Computed values

compound & space group & functional & V/N [Å3/atom] \\
\hline
CaCrSiO4 & C2/c, No. 15 & r2SCAN & 12.4 \\